At the r2SCAN+rVV10 with HSE06 band edges level, F-43m InSb(110) on Pnma LaGaO3(100) shows a valence band offset of InSb with respect to LaGaO₃ of 3.41 eV and a conduction band offset of InSb with respect to LaGaO₃ of -2.01 eV.
According to r2SCAN+rVV10 with HSE06 band edges, the hexagonal BeO (101̄0)/tetragonal GeO₂ (101) heterojunction has a valence band offset of BeO with respect to GeO₂ of -0.370 eV and a conduction band offset of BeO with respect to GeO₂ of 5.48 eV.
According to r2SCAN+rVV10, hexagonal TaB₂ (0001) deposited on tetragonal Zr₂Si (101) has a work of separation W_sep of 4.09 J m-2, a minimum atom–atom distance between film and substrate of 2.63 Å and a ΔΦ (TaB₂ relative to Zr₂Si) of 1.60 eV.
At the r2SCAN level, L12 Cu₃Au (Pm3̄m) shows an adhesion energy per unit area on MgO(001) from r2SCAN DFT of 0.46 J m-2 and a wetting ratio on MgO(001) (r2SCAN) of 0.15.
At the r2SCAN+rVV10 with HSE06 band edges level, the cubic NbC (100)/double perovskite Ca₃WO₆ (101̄) contact (remark: this method failed a lab check: a barrier's change between two metals on one substrate) shows an n-type barrier height of 0.767 eV and a p-type barrier height of 3.85 eV.
At the r2SCAN+rVV10 level, rhombohedral Ba₃Nb₂O₈ (011̄2) deposited on mullite-type Bi₂Al₄O₉ (100) shows a work of separation W_sep of 0.707 J m-2, a minimum atom–atom distance between film and substrate of 2.30 Å and an interface dipole of 0.106 eV.
According to r2SCAN+rVV10 with HSE06 band edges, P63/mmc C(0001) on P63/mmc BN(0001) (remark: this method failed a lab check: a barrier's change between two metals on one substrate) has an n-type barrier height of 3.48 eV and a p-type barrier height of 2.03 eV.
According to r2SCAN+rVV10 with HSE06 band edges, the cubic CoSi₂ (111)/monoclinic LuNbO₄ (221̄) contact (remark: this method failed a lab check: a barrier's change between two metals on one substrate) has an n-type barrier height of 1.13 eV and a p-type barrier height of 4.07 eV.
According to r2SCAN+rVV10, P-3m1 SrMg2N2(0001) on F-43m BP(111)A, fit 3 has a work of separation W_sep of 1.99 J m-2, a minimum atom–atom distance between film and substrate of 1.42 Å and an interface dipole of -2.73 eV.
According to r2SCAN+rVV10 with HSE06 band edges, single-layer PtTe₂/1T-TaS₂ (remark: this method failed a lab check: a barrier's change between two contacts, against spectra) has an n-type barrier height of 0.851 eV and a p-type barrier height of -0.200 eV.
According to r2SCAN+rVV10, face-centered cubic Ag (111) deposited on cubic Li₂Se (111) has a minimum atom–atom distance between film and substrate of 2.68 Å and an interface dipole of 1.52 eV.
According to r2SCAN+rVV10, P63/mmc Nd(0001) on F-43m BeTe(110) (remark: this method failed a lab check: work of separation) has a work of separation W_sep of 1.49 J m-2.